cesium sodium strontium chloride CsNa3Sr4Cl12 (No. 204) by r2SCAN+rVV10 => mean net atomic charge of Cs from Bader analysis 0.88 e, mean net atomic charge of Na from Bader analysis 0.90 e, mean net atomic charge of Sr from Bader analysis 1.63 e, mean net atomic charge of Cl from Bader analysis -0.84 e
lithium silver uranium chloride LiAgUCl6 (No. 163) by r2SCAN+U => mean net atomic charge of Li from Bader analysis 0.92 e, mean net atomic charge of Ag from Bader analysis 0.68 e, mean net atomic charge of U from Bader analysis 2.43 e, mean net atomic charge of Cl from Bader analysis -0.67 e
Ca-Rh-Zn compound Ca2Rh2Zn (No. 15) by r²SCAN => mean net atomic charge of Ca from Bader analysis 1.32 e, mean net atomic charge of Rh from Bader analysis -1.27 e, mean net atomic charge of Zn from Bader analysis -0.10 e
lithium iridium palladium nitride Li2IrPdN (No. 123) by r²SCAN => mean net atomic charge of Li from Bader analysis 0.87 e, mean net atomic charge of Ir from Bader analysis 0.13 e, mean net atomic charge of Pd from Bader analysis -0.51 e, mean net atomic charge of N from Bader analysis -1.36 e
K3SiTe3 (No. 12) by r2SCAN+rVV10 => mean net atomic charge of K from Bader analysis 0.80 e, mean net atomic charge of Si from Bader analysis 0.75 e, mean net atomic charge of Te from Bader analysis -1.05 e
Cs2GeI2Cl4 (No. 139) by r2SCAN+rVV10 => mean net atomic charge of Cs from Bader analysis 0.86 e, mean net atomic charge of Ge from Bader analysis 1.59 e, mean net atomic charge of I from Bader analysis -0.39 e, mean net atomic charge of Cl from Bader analysis -0.63 e
Y5Rh2In (I4/mcm) by r²SCAN => mean net atomic charge of Y from Bader analysis 1.41 e, mean net atomic charge of Rh from Bader analysis -2.34 e, mean net atomic charge of In from Bader analysis -2.32 e
cesium rubidium calcium bromide Cs4RbCa3Br12 (No. 229) by r2SCAN+rVV10 => mean net atomic charge of Cs from Bader analysis 0.89 e, mean net atomic charge of Rb from Bader analysis 0.80 e, mean net atomic charge of Ca from Bader analysis 1.55 e, mean net atomic charge of Br from Bader analysis -0.75 e
Pd9Cu3B5 (P-62m) by r²SCAN => mean net atomic charge of Pd from Bader analysis -0.19 e, mean net atomic charge of Cu from Bader analysis 0.29 e, mean net atomic charge of B from Bader analysis 0.16 e
cobalt selenide CoSe (No. 59) by r2SCAN+rVV10 => mean net atomic charge of Co from Bader analysis 0.54 e, mean net atomic charge of Se from Bader analysis -0.54 e
La3Ir7Cu2 (R-3m) by r²SCAN => mean net atomic charge of La from Bader analysis 1.56 e, mean net atomic charge of Ir from Bader analysis -0.70 e, mean net atomic charge of Cu from Bader analysis 0.10 e
Pd-Zn compound PdZn2 (No. 35) by r²SCAN => mean net atomic charge of Pd from Bader analysis -0.59 e, mean net atomic charge of Zn from Bader analysis 0.30 e
yttrium scandium telluride YScTe2 (No. 166) by r2SCAN+rVV10 => mean net atomic charge of Y from Bader analysis 1.63 e, mean net atomic charge of Sc from Bader analysis 1.50 e, mean net atomic charge of Te from Bader analysis -1.56 e
lutetium gallium selenide Lu3GaSe2 (No. 71) by r²SCAN => mean net atomic charge of Lu from Bader analysis 1.66 e, mean net atomic charge of Ga from Bader analysis -1.98 e, mean net atomic charge of Se from Bader analysis -1.50 e
Pd-Au-Bi compound Pd3Au2Bi (No. 65) by r²SCAN => mean net atomic charge of Pd from Bader analysis -0.09 e, mean net atomic charge of Au from Bader analysis -0.23 e, mean net atomic charge of Bi from Bader analysis 0.72 e
Ba-Pd-Ga compound Ba3Pd7Ga2 (No. 166) by r²SCAN => mean net atomic charge of Ba from Bader analysis 1.20 e, mean net atomic charge of Pd from Bader analysis -0.63 e, mean net atomic charge of Ga from Bader analysis 0.41 e
thallium manganese scandium oxide Tl2MnScO6 (No. 1) by r²SCAN => mean net atomic charge of Tl from Bader analysis 1.57 e, mean net atomic charge of Mn from Bader analysis 1.84 e, mean net atomic charge of Sc from Bader analysis 2.11 e, mean net atomic charge of O from Bader analysis -1.18 e
beta-TiCl3 by r2SCAN+U+rVV10 => mean net atomic charge of Ti from Bader analysis 1.89 e, mean net atomic charge of Cl from Bader analysis -0.63 e
tungsten cobalt phosphide WCoP2 (No. 194) by r²SCAN => mean net atomic charge of W from Bader analysis 0.99 e, mean net atomic charge of Co from Bader analysis 0.21 e, mean net atomic charge of P from Bader analysis -0.60 e
Zr4CSb2N (No. 164) by r²SCAN => mean net atomic charge of Zr from Bader analysis 1.62 e, mean net atomic charge of C from Bader analysis -2.21 e, mean net atomic charge of Sb from Bader analysis -1.14 e, mean net atomic charge of N from Bader analysis -1.97 e
ZrPoS (No. 156) by r2SCAN+rVV10 => mean net atomic charge of Zr from Bader analysis 1.87 e, mean net atomic charge of Po from Bader analysis -0.68 e, mean net atomic charge of S from Bader analysis -1.19 e
Ca4Au5Ge3 (Cm) by r²SCAN => mean net atomic charge of Ca from Bader analysis 1.43 e, mean net atomic charge of Au from Bader analysis -0.96 e, mean net atomic charge of Ge from Bader analysis -0.31 e
BaGdAgSeS2 (No. 63) by r2SCAN+rVV10 => mean net atomic charge of Ag from Bader analysis 0.17 e, mean net atomic charge of Ba from Bader analysis 1.49 e, mean net atomic charge of Gd from Bader analysis 1.90 e, mean net atomic charge of Se from Bader analysis -1.09 e, mean net atomic charge of S from Bader analysis -1.23 e
Sn6SbTe3Se2 (No. 12) by r2SCAN+rVV10 => mean net atomic charge of Sn from Bader analysis 0.71 e, mean net atomic charge of Sb from Bader analysis -0.54 e, mean net atomic charge of Te from Bader analysis -0.65 e, mean net atomic charge of Se from Bader analysis -0.88 e
C6H4BO2Cl (No. 15) by r2SCAN+rVV10 => mean net atomic charge of C from Bader analysis 0.15 e, mean net atomic charge of H from Bader analysis 0.08 e, mean net atomic charge of B from Bader analysis 2.30 e, mean net atomic charge of O from Bader analysis -1.37 e, mean net atomic charge of Cl from Bader analysis -0.74 e
lithium cadmium indium selenide LiCd2InSe4 (No. 8) by r2SCAN+rVV10 => mean net atomic charge of Li from Bader analysis 0.88 e, mean net atomic charge of Cd from Bader analysis 0.80 e, mean net atomic charge of In from Bader analysis 1.17 e, mean net atomic charge of Se from Bader analysis -0.91 e
Sr-Ag-Zn compound Sr3Ag4Zn4 (No. 71) by r²SCAN => mean net atomic charge of Sr from Bader analysis 1.39 e, mean net atomic charge of Ag from Bader analysis -0.84 e, mean net atomic charge of Zn from Bader analysis -0.20 e
potassium nickel chloride KNiCl3 (No. 185) by r2SCAN+U => mean net atomic charge of K from Bader analysis 0.89 e, mean net atomic charge of Ni from Bader analysis 1.16 e, mean net atomic charge of Cl from Bader analysis -0.69 e
ScZrNi2 (Amm2) by r²SCAN => mean net atomic charge of Sc from Bader analysis 1.50 e, mean net atomic charge of Zr from Bader analysis 1.37 e, mean net atomic charge of Ni from Bader analysis -1.44 e
palladium tin germanide Pd3Sn2Ge (No. 11) by r²SCAN => mean net atomic charge of Pd from Bader analysis -0.51 e, mean net atomic charge of Sn from Bader analysis 0.58 e, mean net atomic charge of Ge from Bader analysis 0.38 e
Mg-Ru-In compound MgRuIn2 (No. 63) by r²SCAN => mean net atomic charge of Mg from Bader analysis 1.54 e, mean net atomic charge of Ru from Bader analysis -1.44 e, mean net atomic charge of In from Bader analysis -0.05 e
La-In-Al compound La9InAl2 (No. 123) by r²SCAN => mean net atomic charge of La from Bader analysis 0.55 e, mean net atomic charge of In from Bader analysis -1.69 e, mean net atomic charge of Al from Bader analysis -1.61 e